RPBE//rev-vdW-DF2 gives the reaction Ru(EtCp)(dmpd)* → Ru(dmpd)* + (EtCp)* on Ru(10-15) precovered with 5.9 O per nm² (1.69 nm² cell, dmpd: 2,4-dimethylpentadienyl) (remark: the barrier may be far too high, as the path may not begin at the reactant's lowest pose; the layer rearranges into a higher form than its reference, and a lower one may exist; the search may have missed a lower arrangement of the layer; the clean surface's value is doubtful) a transition-state destabilisation relative to the clean surface, both energies referenced to the gas (positive = less stable) of 3.00 eV.